r2SCAN+rVV10 predicts that NiClI in R3m has an average electron effective mass of 1.74 mₑ.